Simulation summary

When monoclinic ordered Ba2Sn0.5Si0.5S4 (Pm) is calculated with HSE12+SOC (remark: doubtful: it includes the strain energy of another functional's geometry), the mixing energy relative to Ba2SiS4 and Ba2SnS4 in the P21/m structure is 8.530 meV per atom.